Calculated properties

| Compound | Symmetry | Theory | Bulk modulus K [GPa] |
|---|---|---|---|
| Sn2Nb5O12 | P-1, triclinic | r²SCAN | 44 |